Simulation summary

Q: What does r2SCAN give for monoclinic Ga3CuLi2 (No. 15)?
A: The calculated VBM–CBM gap is 0.0 eV.

Q: What does G0W0 with spin-orbit coupling give for rhombohedral BiBa2SbO6 (No. 148)?
A: The calculated VBM–CBM gap is 3.0 eV.